Computed values

| Compound | Space group | Case | Theory | Remark | Result |
|---|---|---|---|---|---|
| AuSb | R-3m | (11-20) surface, 8.2 Å film | DFT (PBEsol) | - | electronic density of states near the Fermi level (within about 0.2 eV) 0.369 states/eV per atom |
| Ga₃SeS₂ | - | Pb_Ga (site 4 of 6) in a sheet, 1 of 18 replaced | TASK | doubtful | WF 4.51 eV |
| YCuPbS₃ | Pnma, No. 62 | Bi_Pb, 1 of 8 replaced | hybrid DFT (HSE06) | - | substitutional energy 1.78 eV |
| Fe₄Pt₄Ni₅ | P-1, No. 2 | neutral V_Fe, 26 atoms/cell | hybrid DFT (HSE06) | - | electronic density of states near the Fermi level (within about 0.4 eV) 0.316 states/eV per atom; DOS spin polarization near EF -33.13 %; total spin moment ms of the cell 34.34 μB; maximum site-projected spin moment 3.604 μB |